Calculated properties

Au (111) surface, 16.5 Å thick by GGA-PBEsol -> work function 5.37 eV [observed: work function = 5.3 eV (single crystal, (111) face)]
PdTaNbS6 (Cm) by PBE+D3(BJ) -> energy of formation -0.94 eV per atom
AlNbO4 (Cmc2_1) by SevenNet-l3i5 (machine-learned potential) -> highest zone-centre vibration of the computed cell 922.8 cm⁻¹
HfGeZrTiO8 (P2) by r2SCAN+D3(BJ) -> transverse speed of sound in a polycrystal 3.088 km/s, elastic Debye temperature 447.5 K
B4AlSb2As3 (Imm2) by GGA-PBE -> energy of formation 0.20 eV per atom
Zn2Hg2S3Se (Pmm2), neutral S vacancy (site 2 of 2), 32-atom cell, from the pure elements by GGA-PBE -> defect formation energy 1.30 eV
AgAsO2 (001) surface (C2), 12.6 Å thick by SevenNet-l3i5+D3(BJ) (machine-learned potential) -> surface energy 0.50 J/m²
Zn3O2S (100) surface (Imm2), 5.2 Å thick by MACE-MPA-0 (machine-learned potential) -> surface energy 0.61 J/m²
SnSb2Te4 (R-3m) by rev-vdW-DF2 -> energy of formation -0.18 eV per atom [observed: formation enthalpy = -143.6 kJ/mol (298 K, EMF measurements)]
Ba3SrSi4N8 (Cm) by GGA-PBEsol -> hole mass (harmonic mean over directions) 0.777 m_e, energy of mixing from BaSiN2 and SrSiN2 in the Cmce structure 9.038 meV/atom
ZnCdIn4O8 (F-43m) by MACE-MPA-0 (machine-learned potential) -> energy of formation -1.63 eV per atom
ZnCd3Se2STe (Pm) by GLLB-SC -> mean electron mass 0.10 electron masses
Li4Fe4P2SbAs (I4mm) by GGA-PBEsol -> volume 14.4 Å³ per atom
Mo3SeS2Te3, atomically thin sheet by r²SCAN (remark: doubtful: it includes the strain energy of another functional's geometry) -> energy of formation -0.56 eV per atom
PbHCl (11-20) surface (P6_3/mmc), 7.8 Å thick by GGA-PBEsol -> surface energy 0.15 J/m²
BaTeO3 (P21/m), (001) surface, 13.5 Å film by GGA-PBEsol -> surface energy 0.19 J/m²
WMoS2Te2 (P3m1), Fe substituting for W, 1 in 4 by GGA-PBE -> net spin moment of the cell 2.027 μB, largest spin moment on one atom 1.952 μB
LaMnAs (100) surface (P4/nmm), 4.0 Å thick by GGA-PBEsol -> net moment 0.31 μB per atom
ordered Ga0.8Al0.2P (100) surface (Imm2), 5.8 Å thick by revPBE (remark: doubtful: it includes the strain energy of another functional's geometry) -> surface energy 0.73 J/m²
YTaO4 (P21/c) by GGA-PBE -> lowest optical phonon at the zone centre (negative if imaginary) 54.91 cm⁻¹, mean electronic relative permittivity 4.955, long-wavelength refractive index (mean over directions) 2.226
BaPbSn2F8, Vac_F^{0} defect (site 4 of 4) in a sheet, 24-atom supercell, elemental reference states by GGA-PBE -> defect formation energy 5.01 eV
OsSb2 (100) surface (Pnnm), 6.0 Å thick by DFT-LDA -> surface energy 2.25 J/m²
Mg2ZnCdSn4O12 (Pm) by GGA-PBE (remark: doubtful) -> hole mass (harmonic mean over directions) 3.323 m_e
Ni3Fe, slab model of the (111) surface, ~8 Å thick, outermost Ni replaced by Co by AM05 -> density of states within about 0.2 eV of the Fermi level 1.010 states/eV per atom, largest spin moment on one atom 2.784 μB
WNbS2Se2 (P3m1), P substituting for Se (next to 3 Nb), 1 in 8 by r²SCAN -> density of states within about 0.4 eV of the Fermi level 0.383 states/eV per atom
alpha-Pt2Si by GGA-PBE -> density of states within about 0.4 eV of the Fermi level 0.277 states/eV per atom
ordered Zr0.4Ti0.6N (R-3m) by r²SCAN -> lattice constant a 3.099 Å, lattice constant c 37.95 Å
Hf4N3 (I4/mmm) by PET-OMat-S (machine-learned potential) -> volume 13.3 Å³ per atom
Ta2NbGe4Si2 (C222) by PET-OMat-S (machine-learned potential) (remark: without LO-TO splitting) -> top optical phonon 363 cm⁻¹
Mg4CdZnO6 (P-3m1), Zn_Cd^{0} defect, simulation box of 48 atoms by GGA-PBE -> computed widest gap near the Fermi level 2.459 eV, computed gap between filled and empty levels 2.459 eV
Pb3S2Se (Cmmm), In_Pb defect (site 2 of 4), dopant: In, 16.7% by GGA-PBE -> lattice constant a 6.060 Å, lattice constant b 18.19 Å, lattice constant c 5.997 Å, mean distance from the doped site to its 6 nearest neighbours 2.998 Å, change in volume per atom -2.029 %
chalcopyrite MgSnAs2 (I-42d) by GGA-PBE -> lattice constant a 6.152 Å, lattice constant c 12.08 Å